Calculated properties

* ZnMg3O2S2 (space group C2): TPSS (remark: doubtful: it includes the strain energy of another functional's geometry) energy relative to the composition-weighted average of Zn2OS and Mg2OS in their I-42d forms -3.058 meV/atom